Calculated properties

formula; space group; functional; remark; mixing enthalpy with respect to C2 Sn2GeSiO8 and C2 Ti2GeSiO8 [meV per atom]
TiSnGeSiO8; P1; r2SCAN+D3(BJ)-ATM; doubtful: it includes the strain energy of another functional's geometry; 6.438